{"formula": "Nb2N", "sg": "P-31m", "case": "Ni migration by the vacancy mechanism, on Nb's site, paired with a vacancy of Nb", "xc": "PBEsol on r2SCAN geometries", "remark": "not checked against measurements", "solute-vacancy binding energy (positive if they attract) [eV]": 0.40}
{"formula": "monoclinic ZrO2", "sg": "P21/c", "case": "Al-vacancy pair (Al_{Zr}–V_{O}), charge -1, on the O site with 4 Zr at 2.15 to 2.27 Å, atom: Al with 5 O at 1.85 to 2.01 Å, part of the defect", "xc": "HSE06 ΔSCF on r2SCAN geometries", "remark": "such values missed their lab check, which had only other elements", "core-level Al 2p binding-energy shift (relative to Al on Zr's site at charge -1) [eV]": -0.25}
{"formula": "hydroxylated wurtzite ZnO(0001) (5.6 bridging OH/nm²)", "case": "Cl atom (in AlCl2; bonded to Al) of the adsorbed product of the step O-H* + AlCl3 → O-AlCl2* + HCl, adsorption density 0.92 nm⁻²", "xc": "r2SCAN on r2SCAN+rVV10 geometries", "remark": "the slab has an unscreened polarization field; the product may have lower forms", "Bader charge of Cl (ground state) [e]": -0.83, "Bader charge of Cl (with the core hole, counting its charge) [e]": 0.02, "adsorbate's gain of Bader electrons with the core hole (which overstates the charge transfer)": 0.16}
{"formula": "amorphous In-Ga-Zn oxide (In:Ga:Zn = 1:3:6)", "case": "Ga atom (bonded to 4 O at 1.79 to 1.93 Å), defect-free, quenched sample 1", "xc": "LAK on r2SCAN geometries", "remark": "such values missed their lab check; a learned potential made the glass", "quadrupole coupling C_Q of ⁷¹Ga [MHz]": 21.5}
{"formula": "phosphosilicate glass (PSG) with P:Si = 1:8 (Si32P4O74 model)", "case": "reaction P-O + NH3 → P-NH2 + H-O of one molecule with one P-O bond, at one 1.58 Å bond picked for a low product, with the attacked P bonded to 4 O, and the leaving O to 1 P and 1 Si at an angle of 147° to the bond, before the molecule comes", "xc": "r2SCAN+rVV10", "remark": "the glass is a bond-switching model", "Bader charge of the attacked P [e]": 3.76, "Bader charge of the leaving O [e]": -1.60}
{"formula": "surface reaction cyclo[CH2CH2CH2CHCHCH](ads) → chd(ads) + H(ads) on Ir(111)", "case": "chd: 1,3-cyclohexadiene", "xc": "r2SCAN+rVV10//rev-vdW-DF2", "remark": "not checked against measurements", "reaction energy (each species adsorbed separately) [eV]": -0.31}
{"formula": "CH3CH2CH adsorbed on CoSi(100) exposing both Co and Si atoms", "xc": "r2SCAN+rVV10//rev-vdW-DF2", "remark": "the same calculation in rev-vdW-DF2 missed its lab check; the slab's lower magnetic state isn't used", "formation energy (against CH4(g) and H2(g)) [eV]": 1.89}
{"formula": "gaseous SiBr4", "case": "10 Pa in a N2 background of 100 Pa", "xc": "unimolecular rate theory on ωB97M(2)//PBE0-D3(BJ)", "remark": "the same calculation in ωB97M-V missed its lab check on main-group rates", "log10 of an upper bound on the total one-step unimolecular decomposition rate in s⁻¹ (100 °C)": -34.4, "log10 of an upper bound on the total one-step unimolecular decomposition rate in s⁻¹ (200 °C)": -23.9, "log10 of an upper bound on the total one-step unimolecular decomposition rate in s⁻¹ (300 °C)": -17.3, "log10 of an upper bound on the total one-step unimolecular decomposition rate in s⁻¹ (400 °C)": -12.7}